Computed values

According to r2SCAN meta-GGA, ZrMoGe in Pnma has a zirconium 4d occupation number per atom of 3.1, a normalized first moment of the occupied Zr 4d projected density of states about E_F of -2.43 eV, a molybdenum 4d occupation number per atom of 5.3, a normalized first moment of the occupied Mo 4d projected density of states about E_F of -2.61 eV, a germanium 4s occupation number per atom of 1.3 and a normalized first moment of the occupied Ge 4s projected density of states about E_F of -9.67 eV. According to r2SCAN meta-GGA, Pd6PtAu in C2/m has a Pd-4d N(E_F) per eV per Pd atom of 1.27, a Pt-5d N(E_F) per eV per Pt atom of 1.41 and an Au-5d N(E_F) per eV per Au atom of 0.37. At the r2SCAN+rVV10 level, KMnScTe3 in Cmcm shows an E_hull of 0.0 meV atom⁻¹, a cohesive energy E_c of 3.87 eV/atom, a theoretical density of 4.70 g/cm3 and a formation energy per atom including spin-orbit coupling of -1.173 eV/atom. According to r2SCAN+SOC, PtTe2F in C2/m has a VB spin splitting of 0.00 meV, a linear spin-splitting coefficient for holes of 0.00 eV Å, a CB spin splitting of 0.00 meV and a coefficient α of the linear-in-k spin splitting in the conduction band of 0.00 eV Å. According to r2SCAN+U+rVV10, InVCl4 in C2/c has an electron DOS effective mass of 5.2 m_e, an effective conduction band density of states (300 K) of 3e+20 cm^-3, a separation between the lowest conduction band and the next one of the same spin of 0.00 eV, a ΔE from CBM to opposite-spin CBM of 1.31 eV, a hole effective mass m_p* of 1.0 m_e and a m*_DOS,h of 2.0 m_e. At the r2SCAN meta-GGA level, ilmenite CdTiO3 in R-3 shows a compression modulus of 171 GPa. Experiment gives CdTiO3 (phase not stated) a bulk modulus of 214 GPa. At the r2SCAN+rVV10 shifted to the HSE06 gap level, alpha-rubidium telluride in Pnma shows a n_a(589 nm) of 2.12, a refractive index for 589 nm light polarised parallel to the b-axis of 2.11 and a real part of the refractive index for E ∥ c at 589 nm of 2.14. At the r2SCAN meta-GGA level, Rh2TaSn in I4/mmm shows a principal component of the electric field gradient at the tin site of 10.4 ×10²¹ V/m² and a Sn quadrupolar asymmetry parameter η_Q of 0.00. According to r2SCAN+rVV10, La4N in Pm-3m has a C11 of 81.9 GPa, a C12 of 29.9 GPa and a C44 of 28.1 GPa. At the r2SCAN+U level, CsCeCu2Cl8 in C2/m shows a volume per atom of 32.0 Å^3/atom. According to r2SCAN meta-GGA, Ca4Pt3Ag in Pmm2 has a CIELAB lightness L* of 75, a CIELAB red-green coordinate a* of 4, a colour coordinate b* of 0.00 and a C*_ab of 4. At the r2SCAN meta-GGA level, LaAg2 in P6/mmm shows a nearest-neighbour Ag–Ag distance of 2.77 Å and a nearest-neighbour bond length d(La–Ag) of 3.34 Å.